[HISS] interstitial H in amorphous Al-Sn-Zn oxide (Al:Sn:Zn = 1:2:4), mean over sites (remark: a learned potential made the glass; not checked against measurements; in r2SCAN it would probably ionise first at some sites): lowest single-hop barrier (charge -1, H moves among the metals) = 0.79 eV
[HSE06 (relaxed in HSE06)] interstitial O2 in an amorphous In–Ga–Zn oxide with atomic ratio In:Ga:Zn = 1:2:1, average over sites adjacent to voids (remark: a learned potential made the glass; not checked against measurements; it may sooner change its charge at most sites; a lower hop is often missed; one hop doesn't show how mobile it is; the sites that gave a value needn't be typical): lowest single-hop barrier (charge 0, O2 moves to another place) = 2.16 eV
[r2SCAN] interstitial O in amorphous Ga-Zn oxide (Ga:Zn = 1:2), mean over sites (remark: a learned potential made the glass; not checked against measurements; it may sooner change its charge at some sites; a lower hop is often missed): lowest single-hop barrier (charge -2, the spare oxide ion moves on) = 0.79 eV
[HSE06] hydrogen interstitial (H_i) in amorphous In-Zn oxide with In:Zn = 1:5, average over 10 sites with 2 Zn around the site (remark: a learned potential made the glass; not checked against measurements; in r2SCAN it would probably ionise first at some sites; a larger cell would probably lower r2SCAN's barrier at some sites): lowest single-hop barrier (charge -1, H moves among the metals) = 0.90 eV
[HSE06 (relaxed in HSE06)] O-site F in amorphous Ga-Zn mixed oxide ([Ga]:[Zn] = 2:1), site-averaged (remark: a learned potential made the glass; not checked against measurements; a lower hop is often missed; one hop doesn't show how mobile it is): lowest single-hop barrier (charge +1, F moves to another place) = 1.57 eV
[r2SCAN] oxygen interstitial (O_i) in amorphous Ga-Zn oxide with Ga:Zn = 1:5, site-averaged (remark: a learned potential made the glass; not checked against measurements; it may sooner change its charge at some sites; a lower hop is often missed): lowest single-hop barrier (charge -2, the spare oxide ion moves on) = 0.73 eV
[DD-PBE0] O vacancy holding two H in amorphous In-Ga-Zn oxide (In:Ga:Zn = 3:1:2), site-averaged (remark: a learned potential made the glass; not checked against measurements): lowest single-hop barrier (charge 0, H moves among the metals) = 0.62 eV
[DD-PBE0] interstitial fluorine in amorphous In2O3, site-averaged (remark: a learned potential made the glass; not checked against measurements; a lower hop is often missed; one hop doesn't show how mobile it is): lowest single-hop barrier (charge -1, F moves to another place) = 0.97 eV
[r2SCAN] interstitial Cl in amorphous In-Ga-Zn oxide (In:Ga:Zn = 1:3:2), mean over sites (remark: a learned potential made the glass; not checked against measurements; a lower hop is often missed; one hop doesn't show how mobile it is): lowest single-hop barrier (charge -1, Cl moves to another place) = 1.33 eV
[HSE06] interstitial hydrogen in amorphous indium gallium zinc oxide (In:Ga:Zn = 2:1:2), average over 3 sites with 2 In around the site (remark: a learned potential made the glass; not checked against measurements; in r2SCAN it would probably ionise first at some sites): lowest single-hop barrier (charge -1, H moves among the metals) = 0.85 eV